First-principles data

(010) VGaO3 surface (Cmcm), thickness t = 6.0 Å
functional: r²SCAN
remark: not the ground state
ionisation energy: 4.1 eV

YMnCo4 (F-43m, no. 216), neutral manganese on the yttrium site, 24-atom cell, from the pure elements
functional: MACE-MPA-0 (machine-learned potential)
E_f: 1.1 eV

FeIr3 (Pm-3m), Sn substituting for Ir, 1 in 24
functional: PBEsol
remark: doubtful
density of states N(E) averaged over approximately EF ± 0.4 eV: 1.091 states/eV per atom
spin polarization ratio near the Fermi energy: -1.51 %
net spin magnetization integrated over the cell: 0.159 μ_B
maximum site-projected spin moment: 2.372 μ_B

Cd3Zn4S4Se3 (R3m), neutral vacant Cd site (Va_Cd) (site 3 of 3), 42 atoms/cell
functional: r²SCAN
remark: doubtful: the moment doesn't fit the electron count, so bands are partly filled on this k-mesh
net spin magnetization integrated over the cell: 0.750 μ_B
maximum site-projected spin moment: 0.127 μ_B

Rh2Al5 (P63/mmc), W substituting for Rh (12-fold site), 1 in 8
functional: vdW-DF2
remark: doubtful: it includes the strain energy of another functional's geometry
substitution energy: 2.6 eV

V5Mo (C2/m)
functional: HSE06
density of states N(E) averaged over approximately EF ± 0.2 eV: 1.060 states/eV per atom

(100) Mn2GaGe surface (I4mm), thickness t = 5.4 Å
functional: r²SCAN
density of states N(E) averaged over approximately EF ± 0.2 eV: 0.575 states/eV per atom
spin polarization ratio near the Fermi energy: -10.29 %
maximum site-projected spin moment: 3.638 μ_B

Sc6S5 (C2/m)
functional: PBEsol
density of states N(E) averaged over approximately EF ± 0.4 eV: 0.483 states/eV per atom

BSF (P21/m)
functional: r²SCAN+D4
calculated maximum gap around the Fermi energy: 3.298 eV
calculated occupied-unoccupied gap: 3.298 eV

CaZnGe (P63/mmc), (11-20) surface, 8.5 Å film
functional: HSE06
ionisation energy: 3.8 eV

(11-20) hexagonal close-packed elemental tin surface, thickness t = 8.4 Å
functional: r²SCAN
remark: doubtful
density of states N(E) averaged over approximately EF ± 0.2 eV: 0.456 states/eV per atom

(001) AgCu3In surface (P-1), thickness t = 6.1 Å
functional: r²SCAN
work function Φ: 4.2 eV

Li2CuSn2 (I4_1/amd)
functional: rev-vdW-DF2
remark: doubtful: it includes the strain energy of another functional's geometry
ΔHf: -0.3 eV per atom

SnGe2Si4 (Imm2), neutral Ge antisite on the Sn site (Ge_Sn) (next to 2 Ge and 2 Si), 28-atom supercell, elemental reference states
functional: PET-OMAD-S (machine-learned potential)
E_f: -0.3 eV

AgGa6Sn (P4/mmm), neutral vacant Sn site (Va_Sn), 32-atom supercell, elemental reference states
functional: AM05
remark: doubtful: it includes the strain energy of another functional's geometry
E_f: 0.7 eV

(110) HfNb2Mo surface (P4/mmm), thickness t = 6.8 Å
functional: PET-MAD-S 1.6 (machine-learned potential)
E_surf: 2.4 J/m²

Ti4Zn (I4/mmm)
functional: r²SCAN+D3(BJ)
density of states N(E) averaged over approximately EF ± 0.4 eV: 1.130 states/eV per atom

AuCu (Pmma)
functional: HSE06
density of states N(E) averaged over approximately EF ± 0.4 eV: 0.216 states/eV per atom

(110) ordered HgS0.5Te0.5 surface (I-42d), thickness t = 8.8 Å
functional: PBEsol+D3(BJ)
remark: doubtful: it includes the strain energy of another functional's geometry
E_surf: 0.5 J/m²

CoRuCu10 (Cm)
functional: LDA
remark: doubtful: it includes the strain energy of another functional's geometry
ΔHf: 0.2 eV per atom

L12 Fe3Ge, Ta-on-Fe substitution (Ta_Fe), 1 out of 24
functional: r²SCAN
density of states N(E) averaged over approximately EF ± 0.4 eV: 0.444 states/eV per atom
spin polarization ratio near the Fermi energy: -9.71 %
net spin magnetization integrated over the cell: 59.88 μ_B
maximum site-projected spin moment: 2.829 μ_B

SrCuTaS4 (P2_1/m), Pd-on-Cu substitution (Pd_Cu), 1 out of 4
functional: MACE-MPA-0 (machine-learned potential)
substitution energy: 0.4 eV

TaW4Mo (P-3m1), neutral Ta antisite on the W site (Ta_W) (next to 3 Mo and 5 W), 36-atom supercell, elemental reference states
functional: r²SCAN
remark: doubtful
E_f: -0.4 eV

(001) indium monophosphide surface (P4_2/mnm), thickness t = 10.4 Å
functional: r²SCAN+D3(BJ)
conduction band minimum below the vacuum level: 4.2 eV
experiment: InP (cubic, F-43m): electron affinity = 4.38 eV